| Compound | Symmetry | Functional | Result |
|---|---|---|---|
| tetragonal LaRuAs2 | I4/mmm, #139 | r²SCAN | maximum ρλ over the transport axes 97.6 ×10⁻¹⁶ Ω m² |
| monoclinic Sc4ZrRh | C2/m, #12 | r²SCAN | elastic constant C44 45.4 GPa; elastic constant C55 38.6 GPa; elastic constant C66 41.4 GPa; elastic constant C15 -2.9 GPa; elastic constant C25 -10.1 GPa; elastic constant C35 7.4 GPa |
| tetragonal K7Au3O2 | I4/mmm, #139 | r2SCAN shifted to the HSE06 gap | n_∞ 2.02; electronic dielectric constant 4.09; index of refraction n for 589 nm light 2.23; long-wavelength birefringence 0.034; birefringence value (Δn) at λ = 589 nm 0.141; threshold energy for direct absorption of 1 per micrometer 1.64 eV |
| Pd3Te2 | Cmcm | r²SCAN | palladium 4d density of states at the Fermi energy per eV per palladium atom 0.39; tellurium 5s density of states at the Fermi energy per eV per tellurium atom 0.045; tellurium 5p density of states at the Fermi energy per eV per tellurium atom 0.61 |
| KLiNpBr6 | P-31c | r2SCAN+U | volume magnetization μ_0M 0.11 T |
| orthorhombic CH2N5Rb | Pnma, #62 | r2SCAN+rVV10 | energy spacing of the two uppermost valence bands 0.00 eV |
| monoclinic Rb2PbGe2S6 | C2/c, #15 | r2SCAN+rVV10 | EFG V_zz (Rb) -2.90 ×10²¹ V/m²; (V_xx − V_yy)/V_zz at the Rb site 0.31; abs(C_Q) for Rb 9.35 MHz; max. NQR freq. (Rb) 4.75 MHz; EFG V_zz (Pb) 8.74 ×10²¹ V/m²; (V_xx − V_yy)/V_zz at the Pb site 0.43 |
| monoclinic Rb3Tb2TmTe6 | C2/m, #12 | r2SCAN+rVV10 | enthalpy of formation -1.6 eV/atom |
| monoclinic BaTiNb2O8 | C2/m, #12 | r²SCAN | volume 17 Å3/atom |
| rhombohedral SrHf4Se8 | R-3m, #166 | HSE | computed bandgap energy 0.0 eV |
| tetragonal MnSbF4 | I41/amd, #141 | r2SCAN+U | magnetization M 0.0 Bohr magnetons per atom |
| SrPd2In2 | C2/m | r²SCAN | interband part of Im ε(ω) at a photon energy of 3 eV 5.8; interband part of Im ε(ω) at a photon energy of 5 eV 4.5 |